DFT results

Hg3ZnSe3Te [Pmm2] was studied in DFT-PBEsol, where its calculated density equals 7.473 g/cm3, its nearest-neighbor distance averaged over all atoms equals 2.615 angstrom, its lattice constant a equals 4.303 angstrom, its unit-cell parameter b equals 4.338 angstrom, its c-axis lattice parameter equals 12.28 angstrom and its average of the 4 shortest interatomic distances from the Hg site equals 2.683 angstrom.
Within DFT-PBEsol, Mn2InGe [P4/mmm] is found to have a calculated density of 8.712 g/cm3, a nearest-neighbor distance averaged over all atoms of 2.568 angstrom, a lattice constant a of 2.903 angstrom, a c-axis lattice parameter of 6.727 angstrom and an average of the 12 shortest interatomic distances from the Mn site of 2.731 angstrom.
Within DFT-r2SCAN, Al2GaN2As [I4mm] is found to have a calculated density of 5.011 g/cm3, a nearest-neighbor distance averaged over all atoms of 2.041 angstrom, a lattice constant a of 3.084 angstrom, a c-axis lattice parameter of 15.79 angstrom and an average of the 6 shortest interatomic distances from the N site of 2.220 angstrom.
pyrite-type GeN2 [Pa-3] ((001) plane strained biaxially by +0.5%) was studied in DFT-r2SCAN, where its calculated density equals 6.459 g/cm3, its nearest-neighbor distance averaged over all atoms equals 1.641 angstrom, its minimum first-shell coordination distance d_min of N equals 1.458 angstrom, its distance from N to its farthest first-shell neighbor equals 1.458 angstrom and its out-of-plane strain normal to (001) equals -0.229 %.
Within DFT-r2SCAN, In3Al2GaN5Sb [Cm] is found to have a calculated density of 5.681 g/cm3, a nearest-neighbor distance averaged over all atoms of 2.028 angstrom, a lattice constant a of 12.27 angstrom, a unit-cell parameter b of 3.307 angstrom, a c-axis lattice parameter of 10.29 angstrom and a conventional-cell β of 112.5 degrees.
Within DFT-PBEsol, NaLuSe2 [R-3m] is found to have a calculated density of 6.142 g/cm3, a nearest-neighbor distance averaged over all atoms of 2.844 angstrom, a lattice constant a of 4.012 angstrom, a c-axis lattice parameter of 20.71 angstrom and an average of the 6 shortest interatomic distances from the Lu site of 2.796 angstrom.
C6H9N3Se2 [P2_1] was studied in rVV10, where its calculated density equals 1.806 g/cm3, its nearest-neighbor distance averaged over all atoms equals 1.201 angstrom, its lattice constant a equals 6.394 angstrom, its c-axis lattice parameter equals 10.48 angstrom, its conventional-cell β equals 91.44 degrees and its d_avg (Se site to first-shell neighbours) equals 1.849 angstrom.
WMn2InB4 [Pmmm] was studied in DFT-PBEsol, where its calculated density equals 9.577 g/cm3, its nearest-neighbor distance averaged over all atoms equals 1.997 angstrom, its lattice constant a equals 2.988 angstrom, its unit-cell parameter b equals 3.036 angstrom, its c-axis lattice parameter equals 8.636 angstrom and its average of the 2 shortest interatomic distances from the In site equals 2.452 angstrom.
Within DFT-r2SCAN, Pd6Ni2AuSn3 [C2/m] is found to have a calculated density of 11.59 g/cm3, a nearest-neighbor distance averaged over all atoms of 2.753 angstrom, a lattice constant a of 9.685 angstrom, a unit-cell parameter b of 5.656 angstrom, a c-axis lattice parameter of 6.851 angstrom and a conventional-cell β of 90.89 degrees.
Mo2Mn3Al [Cmmm] was studied in DFT-r2SCAN, where its calculated density equals 8.341 g/cm3, its nearest-neighbor distance averaged over all atoms equals 2.518 angstrom, its lattice constant a equals 4.167 angstrom, its unit-cell parameter b equals 12.37 angstrom, its c-axis lattice parameter equals 2.965 angstrom and its average of the 8 shortest interatomic distances from the Mo site equals 2.539 angstrom.
Within DFT-HSE06, BePb4S3Se2 [I4/mmm] is found to have a calculated density of 6.653 g/cm3, a nearest-neighbor distance averaged over all atoms of 2.501 angstrom, a lattice constant a of 4.263 angstrom, a c-axis lattice parameter of 30.00 angstrom and an average of the 2 shortest interatomic distances from the Be site of 2.042 angstrom.
Within DFT-PBEsol, FeMnPtAu5 [Pmm2] is found to have a calculated density of 16.95 g/cm3, a nearest-neighbor distance averaged over all atoms of 2.742 angstrom, a lattice constant a of 3.816 angstrom, a unit-cell parameter b of 4.065 angstrom, a c-axis lattice parameter of 8.150 angstrom and an average of the 12 shortest interatomic distances from the Mn site of 2.793 angstrom.